The etch step (*Si)SiF3 + HCl(g) → *SiH + SiClF3(g) (HCl breaking the last Si-Si back bond; once the site has reacted with 2 HF) on H-terminated Si(110) (one H per surface Si atom) (1.25 nm² cell) was studied in r²SCAN+rVV10, where its Si-Cl distance at the transition state (a bond that the reaction forms) equals 2.31 Å, its Si-H distance at the transition state (a bond that the reaction forms) equals 1.90 Å, its Cl-H distance at the transition state (a bond that the reaction breaks) equals 1.71 Å, its Si-Si distance at the transition state (a bond that the reaction breaks) equals 2.55 Å and its lower bound on the transition state's imaginary frequency equals 904 cm-1.